According to HSE06 (partly with r2SCAN force constants) + T-matrix and Boltzmann transport, a zirconium substitutional on indium (Zr_In) in indium gallium zinc oxide (ZnInGaO4) (R3m) (ordered approximant, 1e20 defects/cc, each with charge +1, excl. free-carrier scattering, directional avg.) (remark: the same calculation in r2SCAN missed its lab check on dopants that give free carriers; the defect's scattering is probably a little low; the change in the bonds probably reaches beyond the atoms calculated; the real, disordered material conducts heat much less well) has a lattice thermal conductivity at 200 K of 39.8 W/(m K), a lattice thermal conductivity at 400 K of 16.8 W/(m K) and a lattice thermal conductivity at 600 K of 10.6 W/(m K).

At the DFT (r2SCAN) level, a free-standing 0.81 nm diameter [100] nanowire of RuSi (Pm-3m) (12 atoms per repeat, as Ru6Si6) (remark: magnetic here, unlike the bulk, perhaps spuriously; functionals differ widely on its moments; its moments gain little, and may vanish with more k-points) shows a density of states at the Fermi level of 0.617 states/(eV atom).

According to ωB97M-V//r2SCAN+rVV10, HfF4 on CH3-passivated amorphous SiO2 with 4.1 Si-bound CH3 groups per square nanometre (molecular adsorbate, areal density 0.69 nm⁻²) (remark: not checked against measurements; one small patch, and a learned potential made the glass) has an adsorption energy (negative if bound) of -1.00 eV.

At the r2SCAN+rVV10 level, the ligand transfer F* + SnCl4 → Cl* + SnFCl3, which hands Cl to a top Ga atom (originally bonded to 3 F and 2 O) on fluorine-passivated β-Ga2O3(010) with 11.6 fluorine atoms per nm² (1.37 nm^2 surface supercell) (remark: not checked against measurements; the surface is metastable, as it has a lower form) shows an adsorption energy before reaction (negative if bound) of -1.45 eV, a reaction energy (from the separated reactants to the separated products) of -0.06 eV, a reaction energy (from the separated reactants to the adsorbed products, before desorption) of -1.59 eV and a desorption energy of the gaseous product of 1.53 eV.

According to DFT (r2SCAN), an In atom (bonded to 5 O; 3.93 Å from the defect) at an O vacancy (charge 0; the missing O was bonded to 4 In; nearest metals In at 1.6 Å, In at 1.8 Å, In at 2.2 Å, In at 2.5 Å and In at 3.6 Å) in amorphous In2O3 (remark: not checked against measurements; a learned potential made the glass; with the core hole its sign may differ) has an initial-state In 1s binding-energy shift (relative to its element's mean in the defect-free film) of 0.23 eV and an initial-state In 1s binding-energy shift (relative to the same atom without the defect) of 0.08 eV.

According to ωB97M-V//r2SCAN+rVV10, SiMe3Cl adsorbed on bare α-MoO3(010) (molecular adsorbate, areal density 0.77 nm⁻²) (remark: not checked against measurements; at best metastable, as a reacted form is lower in r2SCAN+rVV10) has an adsorption energy (negative if bound) of -0.37 eV.

According to r2SCAN+rVV10, a surface Si atom (bonded to 3 Si, and to Si of the adsorbate; 0.3 Å below the adsorbate-free surface's top heavy atom) beside reacted SiMe2Cl2 (split into C2H6ClSi (on Si) and Cl (on Si)) on adsorbate-free Si(100) with buckled Si-Si dimers in a p(2×2) arrangement (adsorption density 0.85 nm⁻²) (remark: other products may be lower) has a shortest bond length Si-Si of 2.36 Å, a longest bond length Si-Si of 2.41 Å and a bond length Si-Si (to the adsorbate) of 2.34 Å.

According to r2SCAN+rVV10//rev-vdW-DF2, the surface reaction CH2CH(ads) + O(ads) → CH2C(ads) + OH(ads) on Rh(111) (remark: not checked against measurements; the slab's lower magnetic state isn't used) has a reaction energy (each species adsorbed separately) of -0.25 eV.

According to r2SCAN-D4//ωB97X-D3(BJ), the gas-phase electron-impact dissociative ionization IrS + e⁻ → Ir⁺ + S + 2e⁻ (remark: not checked against measurements; includes a large, rough spin-orbit shift; a ground state's spin is unsure) has a thermochemical threshold energy at 0 K of 13.46 eV.

According to optB88-vdW//rev-vdW-DF2, SiH2Br2 adsorbed on Mo(111) (remark: the same calculation in rev-vdW-DF2 missed its lab check on binding energies; some starts fell apart, so it may be short-lived) has a harmonic free energy of adsorption at 10 Pa (200 °C) of 0.26 eV, a harmonic free energy of adsorption at 10 Pa (300 °C) of 0.51 eV and a harmonic free energy of adsorption at 10 Pa (400 °C) of 0.75 eV.

According to r2SCAN-D4//ωB97X-D3(BJ), the gas-phase DEA channel Fe(CO)2(NO)2 + e⁻ → Fe(CO)2(NO)⁻ + NO (remark: not checked against measurements; a ground state's spin is unsure) has a thermochemical threshold energy at 0 K of 0.54 eV.

According to HSE06 (partly with r2SCAN force constants) + T-matrix and Boltzmann transport, Se on N's site in wurtzite AlN (P63mc) (charge +1, no free-carrier scattering, 1e20 defects/cm³, averaged over directions) (remark: the same calculation in r2SCAN missed its lab check on dopants that give free carriers; the defect's scattering is probably a little low) has a lattice thermal conductivity at 300 K (with only the defect's force-constant change) of 203 W/(m K).